Simulation summary

gas-phase dissociation GaH2(NEtMe)⁻ → GaH(NEtMe)⁻ + H / ωB97M-V//ωB97X-D3(BJ) (remark: not checked against measurements; the ion is at best metastable) / ΔE of dissociation at 0 K 2.08 eV